Calculated properties

[r2SCAN] clean W(110) surface after addition of 3.5 H/nm², recoil ejection of WH from the surface, kick along the outward normal to the group WH as a whole with ligands that it shared with its neighbours, which has 10 W-W and 2 H-W bonds to the surface and whose W lies 1.06 Å below the highest atom, 0.85 nm² cell at 0 K: mean length of its W-W bonds to the surface (before the kick) = 2.89 Å, mean length of its H-W bonds to the surface (before the kick) = 1.97 Å, W-H bond length within the group (before the kick) = 2.04 Å, total Bader charge of the group (before the kick) = -0.38 e, Bader charge of the kicked W (before the kick) = 0.07 e, mean Bader charge of the W bonded to it (before the kick) = 0.05 e